DFT results

Compound, Space group, Method, Remark, Bulk modulus [GPa], expt.
SrMnSO6, P312, HSE, -, 133, -
NaCd2InS4, I-42m, PET-MAD-S 1.6+D3(BJ) (machine-learned potential), -, 50, -
Ru3Cu, Pmm2, MACE-MPA-0 (machine-learned potential), -, 271, -
CdInSbS, R3m, MACE-MPA-0 (machine-learned potential), -, 43, -
ZrHf2N, P4/nmm, HSE, -, 152, -
MoCr4In, F-43m, r²SCAN, -, 229, -
Mn2P, P63/mmc, HSE, -, 248, -
AgGaSe2, P-4m2, optB86b-vdW, -, 56, "AgGaSe2 (chalcopyrite, I-42d): bulk modulus = 65 GPa"
As2TeSeBr2, Pm, PET-OMat-S+D3(BJ) (machine-learned potential), -, 22, -
Sr2MgGeN, P21/m, PET-OMat-S (machine-learned potential), -, 37, -
Li2MgSiTe4, I-4, GGA-PBEsol, -, 27, -
Ba2TlVO6, R-3, r²SCAN, doubtful: the cell is unstable against strain in DFT, 145, -